Computed values

1. Pb5 S4 Te1 (P3m1, no. 156): MACE-MPA-0 (machine-learned potential) heat of formation -0.41 eV/atom
2. Ge1 In2 Mg1 N4 (I-42m, no. 121): PBEsol cell volume per atom 13.6 Å³/atom
3. Li1 Ni1 O2 (P2_1/c, no. 14): PET-OMat-S (machine-learned potential) Hill shear modulus 73.82 GPa, Hill-averaged Young's modulus 182.5 GPa, maximum phonon frequency at Γ (simulation cell) 563.7 cm⁻¹, polycrystalline Poisson's ratio ν (Hill average) 0.236, longitudinal wave velocity of the polycrystalline aggregate 6.731 km/s, polycrystalline shear wave velocity 3.956 km/s
4. Be1 Te4 Zn3 (P-43m, no. 215), +3% biaxial strain in the (001) plane: BLYP+D3(BJ)-ATM lowest optical-branch frequency at the BZ center (negative for an imaginary mode) 53.19 cm⁻¹, average electronic part of the relative permittivity 8.500, direction-averaged n(0) 2.915
5. In1 Pd1 Pt1 Sc1 (F-43m, no. 216), -3.6% biaxial strain in the (111) plane, other dimensions held: r2SCAN+SOC calculated energy band gap 0.00 eV
6. Cd3 Cl3 Sb1 (Pm, no. 6): r2SCAN heat of formation -0.86 eV/atom
7. BaAgSO (Pmmm): r2SCAN ρ_calc 5.508 g/cm3, mean NN distance 2.507 Å, average distance between O and its 2 nearest neighbours 2.297 Å, average distance between S and its 2 nearest neighbours 2.360 Å
8. Mn3 Pt2 (P4/mmm, no. 123), on the lattice of Mn3Ni2: LDA net spin moment 0.93 μ_B/atom
9. P1 Ta1 (I4_1md, no. 109): TM cell volume per atom 15.5 Å³/atom
10. Pb1 Si1 Ti10 (C2/m, no. 12): r2SCAN average DOS within approximately ±0.4 eV of the Fermi level 1.135 states/eV per atom
11. Hf3 Ir4 Ti1 Y2 (C222, no. 21): r2SCAN average DOS within approximately ±0.4 eV of the Fermi level 0.779 states/eV per atom, maximum phonon frequency at Γ (simulation cell) 272.4 cm⁻¹, alloy formation enthalpy from the I4/mmm parent compounds YTi2Ir2 and YHf2Ir2 12.20 meV atom⁻¹
12. K1 Li1 S1 (P-6m2, no. 187): PBEsol K_0 29 GPa
13. Rh1 Zr3 (Pm-3n, no. 223): PBEsol cell volume per atom 19.2 Å³/atom
14. S1 Se5 Zn6 (P31m, no. 157): PBEsol low-frequency dielectric constant 9.8
15. 1T-TaSe2 (P-3m1), +1.6% uniaxial strain along [11-20], other dimensions held: rev-vdW-DF2 average DOS within approximately ±0.2 eV of the Fermi level 0.558 states/eV per atom, average v_F 4.897 10⁵ m/s, strain energy 2.555 meV atom⁻¹, tension-positive uniaxial stress 2.093 GPa
16. Ge2 Pd1 Ru1 Sr1 (F222, no. 22): PBEsol average DOS within approximately ±0.4 eV of the Fermi level 0.410 states/eV per atom